r²SCAN (VASP) gives substitutional C on the Si site at the (4,1) stacking fault on the (0001) plane in SiC (P6_3mc, no. 186) (4H stacking, Zhdanov numbers ordered toward the Si-polar face, net charge 0, vs. its bulk k site) (remark: not checked against measurements) a site energy at 0.3 Å from the fault center toward the cation face (cubic stacking) of 0.015 eV, an E_site (cubic stacking, 2.2 Å from the fault midplane toward the anion face) of 0.011 eV, an E_site at d = 2.8 Å from the fault center (cation-face side, hexagonal layer) of 0.049 eV, an E_site (cubic stacking, 4.7 Å from the fault midplane toward the anion face) of -0.011 eV and an E_site at d = 10.4 Å from the fault center (cation-face side, hexagonal layer) of 0.044 eV.